Computed values

C12H10CoKN10 [C2/c, monoclinic] | r2SCAN+rVV10 | electrons per atom (filled shells, K 3p) 6.0 | band centre from the valence band top (filled shells, K 3p) -10.94 eV | electrons per atom (filled shells, Co 3d) 7.6 | band centre from the valence band top (filled shells, Co 3d) -1.82 eV | electrons per atom (filled shells, C 2p) 2.6 | band centre from the valence band top (filled shells, C 2p) -3.89 eV
CaPtZn2Si [Imm2, orthorhombic] | r²SCAN | electrons per atom (filled shells, Pt 5d) 9.2 | band centre from the Fermi level (filled shells, Pt 5d) -3.68 eV | electrons per atom (filled shells, Zn 3d) 10 | band centre from the Fermi level (filled shells, Zn 3d) -7.58 eV | electrons per atom (filled shells, Si 3p) 3.7 | band centre from the Fermi level (filled shells, Si 3p) -3.34 eV